Compound & Space group & Functional & Magnetic moment [μB/atom] \\
\hline
BeIn$_6$Te$_4$ & No. 186 & DFT-r2SCAN & 0.00 \\